DFT results

| formula | system | functional | remark | ΔV_vac relative to the unmodified surface, referenced to the bulk-like potential in the slab interior [eV] |
|---|---|---|---|---|
| HF-adsorbed Si(100) (θ = 0.8 HF/nm², clean starting surface: p(2×2), buckled dimers) | cell area 1.18 nm² | r²SCAN+rVV10 | this method missed its lab check on level shifts | 0.10 |
| hydroxylated monoclinic HfO₂(1̄11) (2.3 terminal + 2.3 bridging OH nm⁻²) after adsorbing 1.5 HCl nm⁻² | cell area 1.31 nm² | RPBE//r²SCAN+rVV10 | - | 0.35 |